When an O atom (bonded to 3 Ga; 3.86 Å from the defect) at interstitial H (charge -1; as a hydroxyl; nearest metals Zn at 2.3 Å, Ga at 2.4 Å, Ga at 2.4 Å, In at 2.8 Å and In at 2.9 Å) in amorphous 2:2:1 indium-gallium-zinc oxide is calculated with DFT-r2SCAN (remark: such values missed their lab check; a learned potential made the glass; it may ionize in a larger cell; metals trap two of the electrons, and in HSE06 such forms are almost never as stable as charge +1), the ¹⁷O quadrupolar coupling constant C_Q is 4.16 MHz and the quadrupole asymmetry parameter η is 0.04.

When the etch step *Hf + *OH + HF(g) → *Hf-F + H2O(g) (HF turning OH into H2O) on hydroxylated monoclinic HfO2(001), with 7.6 bridging OH per nm² (cell area 1.06 nm²) is calculated with ωB97M-V//r2SCAN+rVV10 (remark: not checked against measurements; the barrier may be largely the molecule's release from another site), the activation energy from the adsorbed state is 0.36 eV, the TS energy relative to separated reactants is -0.35 eV and the E_a,rev (from the adsorbed products) is 0.40 eV.